Computed values

- amorphous ternary oxide containing indium and zinc in a mole ratio of 2 to 1, In atom (with a share of the trapped electrons; neighbours O at 2.15, 2.15, 2.19 and 2.59 Å; nearest metal In at 2.78 Å; 3.63 Å from the defect) at interstitial H (charge -1; as a hydroxyl; nearest metals Zn at 2.4 Å, In at 2.5 Å, Zn at 2.8 Å, Zn at 2.8 Å and Zn at 2.9 Å): DFT (r2SCAN) (remark: such values missed their lab check, which had only other elements; a learned potential made the glass; it may ionize in a larger cell; metals trap two of the electrons, and in HSE06 such forms are almost never as stable as charge +1; includes a lasting rearrangement of the glass) C_Q(¹¹⁵In) -384 MHz, quadrupole asymmetry parameter η 0.56